rev-vdW-DF2 predicts that the reaction CH3C(CH2)CHC(CH2)CH2* → CH3C(CH)CHC(CH2)CH2* + H* on Ru(10-15) (remark: this method missed its lab check) has an energy barrier for the surface reaction from the adsorbed initial state of 0.76 eV. RPBE//rev-vdW-DF2 predicts that RhH(PF₃)₂* → Rh(PF₃)₂* + H* on Rh(111) (remark: a bond is so stretched that an adsorbate may be little more than its pieces; a ligand is bound by another atom than usual; the top lies below the separated reactants or products) has an energy barrier for the surface reaction from the adsorbed initial state of -0.01 eV.